Computed values

Task: estimate the transition-state theory on ωB97M-V//r²SCAN+rVV10 result for the reaction O-H* + Ru(EtCp)2 → O-Ru(EtCp)* + EtCpH (Ru(EtCp)2 = bis(ethylcyclopentadienyl)ruthenium) at a full inhibitor layer of aniline (bound by aniline + OH* → C6H6N* + H2O; 4.6 per nm²), less one molecule per cell, on OH-terminated monoclinic HfO2(-111) (2.3 terminal and 2.3 bridging OH nm⁻²) (supercell area 1.31 nm², p_gas = 10 Pa) (remark: not checked against measurements; from a constrained structure, not a true saddle; the final products' energy is unknown; with estimated vibrations).
Answer: log10 of the net turnover frequency in s⁻¹ at 150 °C, neglecting competing reactions -69.1, log10 of the net turnover frequency in s⁻¹ at 250 °C, neglecting competing reactions -56.2 and log10 of the net turnover frequency in s⁻¹ at 350 °C, neglecting competing reactions -47.3

Task: estimate the transition-state theory on rev-vdW-DF2//r²SCAN+rVV10 result for the reaction Hf(NMe2)4 → Hf(NMe2)3* + NMe2* (Hf(NMe2)4 = tetrakis(dimethylamido)hafnium) at a full inhibitor layer of CF3C2H4SH (bound by CF3C2H4SH → C3H4SF3* + ½ H2; 5.7 per nm²) on clean Ru(0001) surface (supercell area 1.57 nm², p_gas = 10 Pa) (remark: not checked against measurements; a surface atom is drawn up, over an unknown barrier; from a constrained structure, not a true saddle; the final products' energy is unknown; the inhibitors move aside, over an unknown barrier; with estimated vibrations).
Answer: log10 of the net turnover frequency in s⁻¹ at 150 °C, neglecting competing reactions -90.8, log10 of the net turnover frequency in s⁻¹ at 250 °C, neglecting competing reactions -74.8 and log10 of the net turnover frequency in s⁻¹ at 350 °C, neglecting competing reactions -63.8

Task: estimate the transition-state theory on rev-vdW-DF2//r²SCAN+rVV10 result for the reaction C8H17S* + H2 → OctSH + H* at a full inhibitor layer of 1-octanethiol (bound by OctSH + OH* → C8H17S* + H2O; 4.5 per nm²) on amorphous Al2O3 with 7.2 OH/nm² (supercell area 1.11 nm², p_gas = 10 Pa) (remark: r2SCAN+rVV10 missed its lab check on layers' densities and losses; one patch of a glass that a learned potential made; the loss may only thin the layer; the slab has a lower form).
Answer: log10 of the net turnover frequency in s⁻¹ at 150 °C, neglecting competing reactions -14.2, log10 of the net turnover frequency in s⁻¹ at 250 °C, neglecting competing reactions -11.0, log10 of the net turnover frequency in s⁻¹ at 350 °C, neglecting competing reactions -8.8 and log10 of the net turnover frequency in s⁻¹ at 450 °C, neglecting competing reactions -7.3

Q: What does transition-state theory on rev-vdW-DF2//r²SCAN+rVV10 give for the reaction [C4H9S]* + Hf(MeCp)2Me2 → Me* + [C4H9S]Hf(MeCp)2Me (Hf(MeCp)2Me2 = dimethylbis(methylcyclopentadienyl)hafnium) at a full inhibitor layer of butanethiol (bound by BuSH → C4H9S* + ½ H2; 6.1 per nm²), less one molecule per cell, on clean Cu(111) surface (supercell area 1.48 nm², p_gas = 10 Pa) (remark: not checked against measurements; an inhibitor lifts off the surface, over an unknown barrier; from a constrained structure, not a true saddle; the final products' energy is unknown; with estimated vibrations)?
A: The log10 of the net turnover frequency in s⁻¹ at 150 °C, neglecting competing reactions is -44.7, the log10 of the net turnover frequency in s⁻¹ at 250 °C, neglecting competing reactions is -36.6 and the log10 of the net turnover frequency in s⁻¹ at 350 °C, neglecting competing reactions is -31.1.

Task: estimate the transition-state theory on rev-vdW-DF2//r²SCAN+rVV10 result for the reaction Hf(NMe2)4 → C8H23HfN4* + H* (by C-H scission; Hf(NMe2)4 = tetrakis(dimethylamido)hafnium) at a full inhibitor layer of (dimethylamino)dimethyl(octyl)silane (bound by SiMe2(nOct)(NMe2) → SiC11H26N* + CH3*; 1.3 per nm²) on clean W(110) surface (supercell area 1.48 nm², p_gas = 10 Pa) (remark: not checked against measurements; assumes that the H is carried off; its electronic state is in doubt; with estimated vibrations).
Answer: log10 of the net turnover frequency in s⁻¹ at 150 °C, neglecting competing reactions -10.2, log10 of the net turnover frequency in s⁻¹ at 250 °C, neglecting competing reactions -9.5 and log10 of the net turnover frequency in s⁻¹ at 350 °C, neglecting competing reactions -9.1

Q: What does transition-state theory on r²SCAN+rVV10 give for the reaction [C6H13S]* + Mo(CO)6 → [C6H13S]Mo(CO)5* + CO at a full inhibitor layer of hexanethiol (bound by HexSH → C6H13S* + ½ H2; 5.6 per nm²) on bare TiN(100) slab (supercell area 1.78 nm², p_gas = 10 Pa) (remark: not checked against measurements; from a constrained structure, not a true saddle; its electronic state is in doubt; the final products' energy is unknown; with estimated vibrations)?
A: The log10 of the net turnover frequency in s⁻¹ at 150 °C, neglecting competing reactions is -68.3, the log10 of the net turnover frequency in s⁻¹ at 250 °C, neglecting competing reactions is -55.6 and the log10 of the net turnover frequency in s⁻¹ at 350 °C, neglecting competing reactions is -47.0.

Q: What does transition-state theory on HSE06-D3(BJ)//r²SCAN+rVV10 give for the reaction MoCl5 → MoCl4(Cl)* + Cl* (in which the surface's Si-Cl bond parts, with what it took from the surface in brackets) on α-cristobalite SiO2(101) with 4.9 Cl per nm² (1.63 nm² cell, gas at 10 Pa) (remark: r2SCAN+rVV10 missed its lab check on sticking probabilities; the product can fall back, so it assumes a further step that takes 1 s)?
A: The log10 of the net turnover frequency in s⁻¹ at 150 °C, neglecting competing reactions is -13.2, the log10 of the net turnover frequency in s⁻¹ at 250 °C, neglecting competing reactions is -11.0, the log10 of the net turnover frequency in s⁻¹ at 350 °C, neglecting competing reactions is -9.6 and the log10 of the net turnover frequency in s⁻¹ at 450 °C, neglecting competing reactions is -9.6.